compound  space group  system  method  remark  S-wave velocity of the polycrystalline material [km/s]  Debye temperature from elastic wave velocities [K]
Al2CoPt  R3  -  SevenNet-l3i5 (machine-learned potential)  -  2.463  347.1
FeHfIr2  P4/mmm  -  HSE06  doubtful: the cell isn't fully relaxed  1.340  182.4
Co3Mn2Si  P6_3/mmc  -  r2SCAN  -  3.442  496.9
Ni4Ta  R-3m  -  r2SCAN  -  2.391  346.6
Co3CuTi2  R-3m  -  r2SCAN  doubtful  2.954  421.8
CuPd  Pmmn  on the lattice of PdAg  HSE06  -  1.608  211.0
AlCsTe2  C2/c  -  r2SCAN  -  1.187  113.2
NiV  Pmma  -  PBEsol  -  3.439  508.8
Eu3Mg4Sr  P4/mmm  -  PBEsol  -  1.942  202.3
AlInN4Y2  C2/m  -  r2SCAN  -  3.765  538.6
GdPdAl  P-62m  -  PBEsol  -  2.019  250.3
Cs2CdPbO4  P-1  -  MACE-MPA-0 (machine-learned potential)  -  1.983  248.9